Simulation summary

r2SCAN, from the Fermi surface gives Sr2MgSnO6 [Fm-3m] a mean intraband plasma frequency of 2.28 eV.